Task: estimate the SCAN result for NiTi₇Si₈ (Cm, #8) (remark: doubtful: it includes the strain energy of another functional's geometry).
Answer: formation energy from the elements -0.6 eV atom⁻¹

Task: estimate the mBJ result for NiSb2F12 (P-1).
Answer: net magnetic moment μ 0.1 Bohr magnetons per atom